{"formula": "LaCoNiGa5", "sg": "Imm2", "xc": "HSE06 hybrid DFT", "calculated band gap [eV]": 0.0}
{"formula": "Mg4ZnSSe4", "sg": "P1", "xc": "HSE06 hybrid DFT", "median optical excitation energy [eV]": 7.322}